Computed values

r²SCAN gives Ba2RhCuZn6 in Fm-3m a number of 5p electrons per barium atom in filled states of 6.0, an EF-referenced center of mass of the occupied Ba 5p partial DOS of -14.21 eV, a number of 4d electrons per rhodium atom in filled states of 8.9, an EF-referenced center of mass of the occupied Rh 4d partial DOS of -2.65 eV, a number of 3d electrons per copper atom in filled states of 9.8 and an EF-referenced center of mass of the occupied Cu 3d partial DOS of -3.71 eV.

r²SCAN predicts that AuLa5Ge2 in I4/mcm has a number of 4s electrons per germanium atom in filled states of 1.4, an EF-referenced center of mass of the occupied Ge 4s partial DOS of -8.09 eV, a number of 4p electrons per germanium atom in filled states of 2.8 and an EF-referenced center of mass of the occupied Ge 4p partial DOS of -2.00 eV.

r²SCAN gives AlAu4Y5 in P4/mmm a number of 4d electrons per yttrium atom in filled states of 2.1, an EF-referenced center of mass of the occupied Y 4d partial DOS of -2.52 eV, a number of 5d electrons per gold atom in filled states of 9.6, an EF-referenced center of mass of the occupied Au 5d partial DOS of -5.05 eV, a number of 3p electrons per aluminum atom in filled states of 2.3 and an EF-referenced center of mass of the occupied Al 3p partial DOS of -2.07 eV.

r2SCAN+rVV10 predicts that C18H14FNO4 in P21 has a number of 2p electrons per nitrogen atom in filled states of 3.4, a mean energy of the filled nitrogen 2p states measured from the valence band edge of -6.51 eV, a number of 2p electrons per fluorine atom in filled states of 5.3 and a mean energy of the filled fluorine 2p states measured from the valence band edge of -6.31 eV.

r²SCAN predicts that MgZr2Rh2 in Immm has a number of 4d electrons per zirconium atom in filled states of 3.1, an EF-referenced center of mass of the occupied Zr 4d partial DOS of -2.33 eV, a number of 4d electrons per rhodium atom in filled states of 8.4 and an EF-referenced center of mass of the occupied Rh 4d partial DOS of -2.92 eV.

r²SCAN predicts that Ga4HgP4Se in R3m has a number of 5d electrons per mercury atom in filled states of 9.9, a mean energy of the filled mercury 5d states measured from the valence band edge of -7.10 eV, a number of 4s electrons per gallium atom in filled states of 1.0, a mean energy of the filled gallium 4s states measured from the valence band edge of -7.54 eV, a number of 4p electrons per gallium atom in filled states of 1.8 and a number of 3p electrons per phosphorus atom in filled states of 3.8.

r²SCAN predicts that Nb4SnC2Bi in P-6m2 has a number of 2p electrons per carbon atom in filled states of 3.2, an EF-referenced center of mass of the occupied C 2p partial DOS of -4.69 eV, a number of 6s electrons per bismuth atom in filled states of 1.7, an EF-referenced center of mass of the occupied Bi 6s partial DOS of -11.90 eV, a number of 6p electrons per bismuth atom in filled states of 3.3 and an EF-referenced center of mass of the occupied Bi 6p partial DOS of -3.95 eV.

r²SCAN predicts that PtNiCa2P2 in Pmc21 has a number of 3d electrons per nickel atom in filled states of 8.9, an EF-referenced center of mass of the occupied Ni 3d partial DOS of -2.21 eV, a number of 5d electrons per platinum atom in filled states of 9.1, an EF-referenced center of mass of the occupied Pt 5d partial DOS of -3.93 eV, a number of 3p electrons per phosphorus atom in filled states of 4.3 and an EF-referenced center of mass of the occupied P 3p partial DOS of -3.70 eV.

r²SCAN predicts that Ta3InS6 in P63/mcm has a number of 5s electrons per indium atom in filled states of 1.9, an EF-referenced center of mass of the occupied In 5s partial DOS of -3.03 eV, a number of 5p electrons per indium atom in filled states of 0.9, a number of 5d electrons per tantalum atom in filled states of 3.9, a number of 3p electrons per sulfur atom in filled states of 4.5 and an EF-referenced center of mass of the occupied S 3p partial DOS of -3.58 eV.

r2SCAN+rVV10 gives CePuH2Cl4 in P-6m2 a number of 1s electrons per hydrogen atom in filled states of 1.1, a mean energy of the filled hydrogen 1s states measured from the valence band edge of -3.64 eV, a number of 3p electrons per chlorine atom in filled states of 5.3 and a mean energy of the filled chlorine 3p states measured from the valence band edge of -4.44 eV.

r²SCAN gives Au8PdY2 in Immm a number of 4d electrons per yttrium atom in filled states of 2.2, an EF-referenced center of mass of the occupied Y 4d partial DOS of -3.27 eV, a number of 4d electrons per palladium atom in filled states of 9.4, an EF-referenced center of mass of the occupied Pd 4d partial DOS of -2.38 eV, a number of 5d electrons per gold atom in filled states of 9.7 and an EF-referenced center of mass of the occupied Au 5d partial DOS of -4.49 eV.

r²SCAN gives CrInAc2S6 in P21/c a number of 5f electrons per actinium atom in filled states of 0.5, a mean energy of the filled actinium 5f states measured from the valence band edge of -3.11 eV, a number of 3p electrons per sulfur atom in filled states of 4.7 and a mean energy of the filled sulfur 3p states measured from the valence band edge of -1.92 eV.

r²SCAN gives ZnPtSr in Pnma a number of 5d electrons per platinum atom in filled states of 9.5, an EF-referenced center of mass of the occupied Pt 5d partial DOS of -2.97 eV, a number of 3d electrons per zinc atom in filled states of 10 and an EF-referenced center of mass of the occupied Zn 3d partial DOS of -7.36 eV.

r²SCAN gives Sn2PdNiTi2 in Pm a number of 3d electrons per titanium atom in filled states of 2.8, a mean energy of the filled titanium 3d states measured from the valence band edge of -1.65 eV, a number of 3d electrons per nickel atom in filled states of 8.8, a mean energy of the filled nickel 3d states measured from the valence band edge of -2.36 eV, a number of 4d electrons per palladium atom in filled states of 9.2 and a mean energy of the filled palladium 4d states measured from the valence band edge of -4.07 eV.

r2SCAN+rVV10 predicts that GaInTe in P3m1 has a number of 5s electrons per indium atom in filled states of 1.4, an EF-referenced center of mass of the occupied In 5s partial DOS of -4.86 eV, a number of 5p electrons per indium atom in filled states of 1.5, a number of 4s electrons per gallium atom in filled states of 1.4, an EF-referenced center of mass of the occupied Ga 4s partial DOS of -5.77 eV and a number of 4p electrons per gallium atom in filled states of 1.8.

r²SCAN gives In3Cu2RhLa3 in P-62m a number of 5d electrons per lanthanum atom in filled states of 2.2, an EF-referenced center of mass of the occupied La 5d partial DOS of -2.01 eV, a number of 4f electrons per lanthanum atom in filled states of 0.2, an EF-referenced center of mass of the occupied La 4f partial DOS of -1.36 eV, a number of 4d electrons per rhodium atom in filled states of 8.4 and an EF-referenced center of mass of the occupied Rh 4d partial DOS of -2.13 eV.